Computed values

[LC-ωPBE] CdCoC2O6 in R-3, rhombohedral, V_Co^{0} defect, 40-atom cell: theoretical energy gap between occupied and unoccupied states = 6.107 eV, total magnetization of the cell = 7 μ_B, largest local spin magnetic moment μ_spin = 3.256 μ_B
[HSE06] Ga4NPAs2 in P-4m2, Ge substituting for As, 1 in 8: theoretical energy gap between occupied and unoccupied states = 0.000 eV
[PBEsol] NiV2O6 in Amm2, Ti substituting for V (7-fold site), 1 in 8 (remark: doubtful: the moment doesn't fit the electron count, so bands are partly filled on this k-mesh): theoretical energy gap between occupied and unoccupied states = 0.000 eV
[DD-r2SCANH] wurtzite zinc oxide in P6_3mc, hexagonal, Zr_Zn defect, 1 in 18: theoretical energy gap between occupied and unoccupied states = 0.000 eV
[TM] In2NP in P3m1, trigonal, V_P^{0} defect (site 1 of 2), 32-atom cell: theoretical energy gap between occupied and unoccupied states = 0.000 eV
[B3LYP] Zr3Si3N8 in R3, rhombohedral, C_N defect (next to 3 Zr), 1 in 16: theoretical energy gap between occupied and unoccupied states = 1.798 eV, total magnetization of the cell = 1 μ_B, largest local spin magnetic moment μ_spin = 0.279 μ_B
[PBEsol] AgInSSe in I2_12_12_1, orthorhombic, Tl_In defect, 1 in 8: theoretical energy gap between occupied and unoccupied states = 0.000 eV
[LDA] chalcopyrite silver indium sulfide in I-42d, tetragonal, Rh_Ag defect, 12.5% Rh (remark: doubtful: the moment doesn't fit the electron count, so bands are partly filled on this k-mesh): theoretical energy gap between occupied and unoccupied states = 0.000 eV
[mBEEF] Bi3Te2S in P-3m1, Br substituting for S, 1 in 6: theoretical energy gap between occupied and unoccupied states = 0.000 eV
[LDA] ordered Ge0.6Si0.4 in I-4m2, tetragonal, Si_i^{0} defect, 30-atom cell: theoretical energy gap between occupied and unoccupied states = 0.000 eV
[HISS] W2Mo3S6Se4 in Cm, monoclinic, V_Mo^{0} defect (site 1 of 3), 30-atom cell: theoretical energy gap between occupied and unoccupied states = 0.461 eV
[HSE06] HfSnO4 in Pmmm, orthorhombic, Bi_Hf defect (site 2 of 2), 1 in 4: theoretical energy gap between occupied and unoccupied states = 0.000 eV